First-principles data

* Ru(0001), with a full layer of H in fcc hollows, surface Ru atom (bonded to 3 H and 9 Ru, and to N of the adsorbate; 0.1 Å above the adsorbate-free surface's top heavy atom) beside intact adsorbed MeNH2, coverage 0.99 per nm²: PBEsol ΔSCF on r2SCAN+rVV10 geometries (remark: its lab check passed, but had no case like this) BE(Ru 3d5/2) relative to the Fermi edge with single-line experimental calibration 279.97 eV, Ru 3d5/2 relative binding energy (substrate line set to zero) -0.02 eV